* CuAu-ordered Ga0.5Al0.5As, Te at the As position (TeAs), ordered phase of the alloy: DD-RSH-CAM nearest-neighbor Te-Al distance (charge state -1) 2.62 angstrom, Te displacement from the ideal lattice site, charge state -1 0.24 angstrom
* wurtzite AlN (space group P63mc), As on Al's site, neutral, 1e20 defects/cm³, averaged over directions: PBEsol (partly with r2SCAN force constants) + T-matrix and Boltzmann transport (remark: the same calculation in r2SCAN missed its lab check) κ_L at 200 K 142 W/(m·K), κ_L at 400 K 86.6 W/(m·K), κ_L at 600 K 64.4 W/(m·K)